Calculated properties

Formula; Symmetry; Method; Static εr
AuOCl; R-3; r²SCAN; 6.6
SrZnSnSe4; Ama2, #40; r2SCAN and r2SCAN+rVV10; 10.3
Rb(HF)(H2PO4); Pna21; r²SCAN; 5.9
BaGa2As2O7; R32, #155; r²SCAN; 9.9
YBi(AsO4)2; I-4m2, #119; r²SCAN; 16.3
Ca2IrO4; Pbca, #61; PBEsol+U; 23.9
BaGdCuTe3; Cmcm; r2SCAN+rVV10 and PBEsol; 17.2
Sr2MnN3; P-1, #2; r2SCAN and HSE06; 18.7